First-principles data

Calculations on the reaction Al(CH3)2* + WCl6* → Al(CH3)2Cl* + WCl5* on W(110) with harmonic transition-state theory on rev-vdW-DF2 (remark: this method missed its lab check on barriers; no saddle was found on the path; further bonds break past the saddle) yield a log10 of the forward rate constant in s⁻¹ (200 °C, per site at unit coverages) of 12.5, a log10 of the forward rate constant in s⁻¹ (300 °C, per site at unit coverages) of 12.6, a log10 of the forward rate constant in s⁻¹ (400 °C, per site at unit coverages) of 12.6 and a log10 of the backward rate constant in s⁻¹ (300 °C, per site at unit coverages) of -18.1.

Calculations on a single Ti adatom at an A step (with a square microfacet) of Mg(0001) with transition-state theory on RPBE with r2SCAN+rVV10's prefactor (remark: the same calculation in r2SCAN+rVV10 missed its lab check on barriers; the adatom is metastable, as it's lower once it enters or rearranges the surface; the prefactor is assumed, and may be tenfold off; only a scale, as the barrier is under 3 kT) yield a rate per path of descending the step by exchange (25 °C) of 1.9e+12 s⁻¹, a rate per path of descending the step by exchange (100 °C) of 1.9e+12 s⁻¹, a rate per path of descending the step by exchange (250 °C) of 1.9e+12 s⁻¹ and a rate per path of descending the step by exchange (400 °C) of 1.9e+12 s⁻¹.

Calculations on a magnesium–tungsten defect pair (Mg_Hf–W_Hf) in monoclinic hafnium oxide (most stable geometry for each charge state) with DD-r2SCAN (remark: the supercell may bias an open shell's anisotropy; not checked against measurements) yield a lowest principal value of the elastic dipole (positive if it expands the crystal) (charge -1, Fermi level at the valence band top) of -10.4 eV, a middle principal value of the elastic dipole (positive if it expands the crystal) (charge -1, Fermi level at the valence band top) of -4.8 eV and a highest principal value of the elastic dipole (positive if it expands the crystal) (charge -1, Fermi level at the valence band top) of -2.8 eV.

With r2SCAN+rVV10 on rev-vdW-DF2 geometries, we obtain for an ordered monolayer of the phosphonic acid C4H11O3P (R-PO(OH)2 → RPO3H* + ½ H2, R = butyl) on clean Re(0001) single-crystal surface (remark: not checked against measurements; a small difference, which magnifies errors) a reaction energy per added molecule (on going from 3.81 to 4.36 per nm², negative if favourable) of -3.1 eV and a reaction energy per added molecule (on going from 4.36 to 5.08 per nm², negative if favourable) of -3.3 eV.

With LAK on r2SCAN geometries, we obtain for F-43m AlSb containing 2.7×10²⁰ cm⁻³ of C_Sb defects (1.56% of Sb sites) (periodically repeated neutral impurity, at the pure host's r2SCAN+rVV10 lattice constants, SOC not included) (remark: not checked against measurements) a number of free holes per dopant of 1.

Calculations on In on Ge's site next to a vacancy of Ge in diamond-cubic Ge (Fd-3m) (at the measured lattice, charge -2, spin 1/2, about C2h symmetry, nucleus: Ge with 3 Ge at 2.45 to 2.50 Å and 1 In at 2.86 Å, with the most spin, mean of 4 alike) with PBEsol on HSE06 geometries (remark: probably depends on the cell's size; sensitive to the k-mesh) yield a net spin on the atom (in its Voronoi cell) of 0.072 electrons.

With harmonic transition-state theory on rev-vdW-DF2, we obtain for dissociation of adsorbed Al(CH3CH(CH2)CH3)2(Cp) into Al(CH3CH(CH2)CH3)(Cp) and CH3CH(CH2)CH3, both adsorbed, on Al-terminated NiAl(100) (remark: this method missed its lab check on barriers) a log10 of the reaction probability per collision from the gas (300 °C) of 0.0.

Calculations on dissociation of one N(CH3)2 ligand from adsorbed Al(N(CH3)2)3, giving Al(N(CH3)2)2* and N(CH3)2*, on Al-terminated RuAl(100) at an O precoverage of 16.1 nm⁻² (lateral cell area: 1.61 nm²) with rev-vdW-DF2 (remark: this method missed its lab check on clean surfaces' barriers; the surface itself rearranges; counts from the reactant's rearranged layer; the top may be too high, as its layer is in a higher form than the reactant's; may include a further rebuilding of the surface; only an estimate, as no saddle converged) yield an energy of the transition state less that on the clean surface, both relative to the gas of 0.47 eV.

With HSE06 + transition-state theory with r2SCAN prefactors, we obtain for interstitial H in amorphous In-Ga-Zn oxide (In:Ga:Zn = 1:3:2) (168-atom sample no. 3) (remark: a learned potential made the glass; the activation energy is too high, to judge by measurements) a log10 of the defect's diffusivity in cm²/s (charge +1, at 100 °C) of -23.0, a log10 of the defect's diffusivity in cm²/s (charge +1, at 200 °C) of -18.7, a log10 of the defect's diffusivity in cm²/s (charge +1, at 300 °C) of -15.8 and a log10 of the defect's diffusivity in cm²/s (charge +1, at 400 °C) of -13.7.

With HSE06, we obtain for a silicon–strontium defect pair (Si_Zr–Sr_Zr) in m-zirconia (most stable geometry for each charge state) (remark: not checked against measurements) a relaxation volume (charge -2, Fermi level at the valence band top) of 18.1 Å³, a relaxation volume (charge -2, Fermi level at the conduction band bottom) of 19.2 Å³, a slope of the formation energy with tensile biaxial strain in the (001) plane (charge -2, Fermi level at the valence band top) of -165 meV/% and a slope of the formation energy with tensile strain under uniaxial stress along [100] (charge -2, Fermi level at the valence band top) of -132 meV/%.

Calculations on [V(NH3)(OH)(H2O)4]2+ in water (octahedral, spin multiplicity 3) with B3LYP-D4/C-PCM with no outer waters yield a O-H bond length of the most positive H of 0.972 Å, a zero-point energy of 395.9 kJ/mol and a coordination number of V of 6.

Calculations on an O atom (bonded to 3 In and 1 Ga; 2.65 Å from the defect) at an O vacancy holding one H (charge +1; as H on metal; the missing O was bonded to 3 In and 1 Ga; nearest metals In at 2.2 Å, In at 2.2 Å, In at 2.2 Å, Ga at 2.3 Å and Ga at 4.0 Å) in a-In-Ga-O (cation ratio In:Ga = 2:1) with r2SCAN (remark: such values missed their lab check; a learned potential made the glass) yield a quadrupole coupling C_Q of ¹⁷O of 2.80 MHz and a field-gradient asymmetry η of 0.59.

Calculations on a single Co adatom on the Al(111) surface whose outermost layer is one-quarter Ag with transition-state theory on PBEsol with r2SCAN+rVV10's prefactor (remark: not checked against measurements; the adatom is metastable, as it's lower once it enters or rearranges the surface; functionals disagree on its spin; the added element's arrangement is assumed) yield a rate per path of hopping in the easiest direction (25 °C) of 4.2 s⁻¹, a rate per path of hopping in the easiest direction (100 °C) of 1000 s⁻¹, a rate per path of hopping in the easiest direction (250 °C) of 560000 s⁻¹ and a rate per path of hopping in the easiest direction (400 °C) of 1.8e+07 s⁻¹.

With rev-vdW-DF2, we obtain for the transfer of one chlorine atom from CoCl2* to the surface, leaving CoCl*, on CoAl(110) (Al/Co-terminated, 5.5 preadsorbed C2H5/nm²) (lateral cell area: 0.91 nm²) (remark: this method puts whole depositions too far uphill; the layer rearranges into a higher form than its reference, and a lower one may exist; the program warned about an electronic state; the search may have missed a lower arrangement of the layer) a reaction energy (each species adsorbed separately) of -1.13 eV.

With r2SCAN ΔSCF on r2SCAN+rVV10 geometries, we obtain for a C atom (in a molecule with no bond to the surface; bonded to 3 H and N; one of 4 alike) of intact adsorbed Mo(NtBu)2(NMe2)2 on hydroxylated α-Al2O3(0001), with 15.3 bridging OH per nm² (coverage 0.73 per nm²) (remark: its lab check passed, but had no case like this) a core-level C 1s binding energy (from the vacuum level of the adsorbate-free surface, calibrated to one measured line) of 289.89 eV.

Calculations on acid-mediated (H3O⁺) hydrolytic scission of the Si–O bond in aqueous SiF3-OHf(OH)3 (a molecular model of hafnium silicate) (explicit solvation by 3 further H2O, 1 mol dm⁻³ etchant, by an associative mechanism) with r2SCAN-D4/SMD//B3LYP-D4 (remark: this method missed its lab check; the change with temperature is unreliable; the metal has fewer neighbors than in many solids, so may react far more easily than its film; the metal may hold too few waters; forms with a further bridge, which can be much lower, were left out) yield a log10 of the Eyring rate per bond in s⁻¹ (80 °C, 1 mol/L of etchant) of 6.9 and a log10 of the Eyring rate per bond in s⁻¹ (160 °C, 1 mol/L of etchant) of 7.9.

Calculations on the reaction O-InMe(dmp)* + H2O → O-In(OH)(dmp)* + CH4 (co-reactant's ligand exchange; following O-H* + InMe2(dmp) → O-InMe(dmp)* + CH4; the grafted In is bonded to one O and one OH of the surface; dmp = 3-dimethylaminopropyl) on bixbyite In2O3(111) with a bridging hydroxyl coverage of 3.4 OH/nm² (lateral cell area of 1.78 nm²) with RPBE//r2SCAN+rVV10 (remark: r2SCAN+rVV10 missed its lab check on barriers; a higher saddle may lie on the way; the barrier may be largely the molecule's release from another site; the saddle covers only part of the step) yield an activation barrier (from the adsorbed state) of 1.25 eV, a transition-state energy (relative to the separated reactants) of 0.77 eV and a reverse barrier (from the adsorbed products) of 1.43 eV.

With RPBE at r2SCAN's lattice, we obtain for interstitial N in C (Fd-3m) (charge -1, C2v symmetry) a bond length N-C (the shortest at the defect) of 1.280 Å.

With r2SCAN molecular dynamics, we obtain for one impact of a neutral 50 eV Kr atom on (100)-oriented Si0.5Ge0.5 (2×1 surface reconstruction, termination of 1 Cl/dimer atom) (normal incidence, b(Cl) = 0.53 Å and b(Ge) = 1.22 Å, with Cl 2.0 Å above the top and Ge at it, T_s = 0 K) (remark: the slab is thin for this impact; one trajectory, not a mean) a greatest depth of the Kr (below the host's highest atom, negative above it) of -0.01 Å.

Calculations on a bismuth–nitrogen defect pair (Bi_Si–N_i) in c-silicon (charge +1, spin 1/2, about Cs symmetry, nucleus: Si with 1 N at 1.76 Å and 3 Si at 2.33 to 2.41 Å, 3.08 Å from the atom with the most spin) with r2SCAN on HSE06 geometries (remark: sensitive to the k-mesh) yield a net spin on the atom (in its Voronoi cell) of 0.026 electrons.

Calculations on the band of the antisymmetric Mo-Cl stretch of Cl bonded to Mo and Ru (one mode per cell) at the reacting site after the step MoCl3* → MoCl2* + Cl* (earlier: MoCl5 dissociates at its bond to Cl, then the fragment gives Cl to the face) on uncovered (0001) face of ruthenium (A_cell = 1.0 nm²) with PBEsol (remark: such values missed their lab check in r2SCAN+rVV10; other bonds also changed, which the equation doesn't show; the product may have lower forms) yield a harmonic wavenumber of 353 cm-1.

Calculations on the reaction 3 Al(CH3CH(CH2)CH3)3(g) + 2 NiCp(NO)(g) → Ni2Al3(s) + 2 CpH(g) + 9 CH3C(CH2)CH3(g) + 7/2 H2(g) + 2 NO(g) with ωB97M(2) with measured sublimation enthalpies and rev-vdW-DF2's formation energy of the solid (remark: the same calculation in ωB97M-V missed its lab check) yield a reaction enthalpy at 298 K of 5.59 eV.

With r2SCAN ΔSCF on r2SCAN+rVV10 geometries, we obtain for a surface Rh atom (bonded to 9 Rh, and to W of the adsorbate; 0.2 Å above the adsorbate-free surface's top heavy atom) beside the adsorbed product of the step WF6 → WF5* + F* on bare Rh(111) (coverage 1.01 per nm²) (remark: its lab check passed, but had no case like this; the product may have lower forms) a core-level Rh 3d5/2 binding energy (from the Fermi level, calibrated to one measured line) of 307.51 eV, a core-level Rh 3d5/2 binding-energy shift (relative to the substrate's own line) of 0.29 eV, an initial-state part of the Rh 3d5/2 shift (relative to the substrate's own line) of -0.22 eV and a final-state (screening) part of the Rh 3d5/2 shift (relative to the substrate's own line) of 0.51 eV.

Calculations on the gas-phase proton-transfer reaction In(CH3)2(OH) + H2O → In(CH3)(OH)2 + CH4 with transition-state theory with Eckart tunneling on PBE0-D3(BJ)//ωB97X-D3(BJ) (remark: the same calculation in ωB97M-V missed its lab check on rates) yield a log10 of the rate constant in cm³ molecule⁻¹ s⁻¹ (100 °C, high-pressure limit) of -20.8, a log10 of the rate constant in cm³ molecule⁻¹ s⁻¹ (200 °C, high-pressure limit) of -19.4, a log10 of the rate constant in cm³ molecule⁻¹ s⁻¹ (300 °C, high-pressure limit) of -18.4 and a log10 of the rate constant in cm³ molecule⁻¹ s⁻¹ (400 °C, high-pressure limit) of -17.6.